We ran transition-state theory on PBEsol on a single Rh adatom on one layer of pseudomorphic Co on Rh(111) (remark: not checked against measurements; a lower site may have been missed; it's partly embedded in the top layer; the added element's arrangement is assumed; the prefactor is assumed, and may be tenfold off) and found that its surface exchange rate per path for the adatom at 25 °C is 140 s⁻¹, its surface exchange rate per path for the adatom at 100 °C is 17000 s⁻¹, its surface exchange rate per path for the adatom at 250 °C is 4.2e+06 s⁻¹ and its surface exchange rate per path for the adatom at 400 °C is 8.9e+07 s⁻¹.
When one Ta adatom on strained Cu(100) (εxx = εyy = +3%) is calculated with transition-state theory on PBEsol with r2SCAN+rVV10's prefactor (remark: not checked against measurements; the adatom is metastable, as it's lower once it enters or rearranges the surface; functionals disagree on its spin; the prefactor is assumed, and may be tenfold off), the surface exchange rate per path for the adatom at 25 °C is 4.9e+08 s⁻¹, the surface exchange rate per path for the adatom at 100 °C is 2.7e+09 s⁻¹, the surface exchange rate per path for the adatom at 250 °C is 1.9e+10 s⁻¹ and the surface exchange rate per path for the adatom at 400 °C is 5.5e+10 s⁻¹.